{"formula": "Ba2ZnS3", "sg": "Cmc21", "xc": "r²SCAN", "crystallographic density Dx [g/cm³]": 4.46, "energy relative to competing phases [meV atom⁻¹]": 50, "cohesive energy [eV per atom]": 4.31, "experimental value": "Ba2ZnS3 (orthorhombic, Pnma): density 4.5 g/cm³ (experimental)"}
{"formula": "LaBe2H7", "sg": "No. 92", "xc": "r²SCAN", "crystallographic density Dx [g/cm³]": 3.39, "energy relative to competing phases [meV atom⁻¹]": 105, "cohesive energy [eV per atom]": 3.01}
{"formula": "GeAs4Te7", "sg": "No. 156", "xc": "rev-vdW-DF2", "crystallographic density Dx [g/cm³]": 6.25, "energy relative to competing phases [meV atom⁻¹]": 2, "total density of states (TDOS) at EF [per eV per atom]": 0.03}
{"formula": "Li3AlMo2O6", "sg": "No. 1", "xc": "r2SCAN+U", "crystallographic density Dx [g/cm³]": 4.88}